Calculated properties

Crystal  Space group  Theory  Result
SrNbO2  Immm  r2SCAN  formation energy -2.50 eV per atom
rhombohedral NbWCo2 intermetallic  R3m  r2SCAN  calculated band gap 0.00 eV